Calculated properties

* (100)-oriented tetragonal CoHfNiSi$_{2}$ surface (I-4m2, tetragonal), thickness t = 5.5 Å: PBEsol DOS near E$_{F}$ (about ±0.2 eV) 0.985 states/eV per atom
* monoclinic ordered Al$_{1.5}$Ga$_{1.5}$As$_{2}$Bi (Cm, monoclinic), neutral antisite gallium on the arsenic sublattice (GaAs) (site 2 of 2), supercell size: 48 atoms: r²SCAN mean outward NN displacement Δr around the defect -0.025 Å, largest displacement of a host atom 0.117 Å
* AlCu (P-1), Pb substituting for Al (next to 5 Al and 6 Cu), 1 in 15: PBEsol substitution energy 1.61 eV
* orthorhombic hafnium dioxide (HfO$_{2}$) (Pca2$_{1}$, orthorhombic), (100) face, thickness t = 5.2 Å: PBEsol surface energy per unit area 1.39 J m-2